First-principles data

We ran LDA on As4Te3 [R-3m] (+1.6% biaxial strain in the (0001) plane) and found that its electronic density of states near the Fermi level (within about 0.2 eV) is 0.063 states/eV per atom.
When LiLa2FeO6 [R-3] (-2% biaxial strain in the (11-20) plane) is calculated with HSEsol (remark: not the ground state), the magnetic moment is 0.30 Bohr magnetons per atom.
We ran mBJ on HgZn3S2Se2 [R3m] (+2% biaxial strain in the (0001) plane) and found that its calculated direct band gap is 1.411 eV.
We ran LDA on cubic Na3SbSe4 and found that its n_e − n_o is 0.000.